{"formula": "GeSi3C4", "sg": "P3m1, no. 156", "case": "uniaxially strained by -1.5% along [0001]", "xc": "WC", "hole effective mass (harmonic mean over directions) [m0]": 0.546}
{"formula": "Hf3SnO8", "sg": "Pmm2, no. 25", "case": "uniaxially strained by -1% along [100]", "xc": "DFT-PBE", "remark": "doubtful", "hole effective mass (harmonic mean over directions) [m0]": 1.443}